DFT results

When Cd3SSe2 [P31m] is calculated with Stillinger-Weber (force field), the volume is 27 Å³/atom.